Calculated properties

When ordered Mg0.4Cd0.4Hg0.2Te [P3m1] is calculated with DFT (PBEsol) (remark: doubtful: it includes the strain energy of another functional's geometry), the formation enthalpy is -0.49 eV per atom.

When hexagonal Mg2Ni [P6222] is calculated with DFT (PBEsol), the formation enthalpy is -0.15 eV per atom. Experiment gives it a formation enthalpy of -12.4 kcal/mol (hexagonal, 298 K).

We ran DFT (PBEsol) on AgSn [P-6m2] and found that its formation enthalpy is 0.07 eV per atom.

We ran DFT (PBE) on tungsten tantalum oxide (WTa3O8) [Pmmm] and found that its formation enthalpy is -2.38 eV per atom.

When rubidium manganese oxide (Rb2Mn4O9) [P42/m] is calculated with PBE+U, the formation enthalpy is -1.64 eV per atom.

We ran DFT (PBEsol) on Y2HfGeO7 [Cm] and found that its formation enthalpy is -3.09 eV per atom.

When HfGeO4 [P-4m2] is calculated with DFT (PBE), the formation enthalpy is -2.35 eV per atom.

When KGe3P3 [Pmc21] is calculated with DFT (PBEsol) (remark: doubtful: it includes the strain energy of another functional's geometry), the formation enthalpy is -0.20 eV per atom.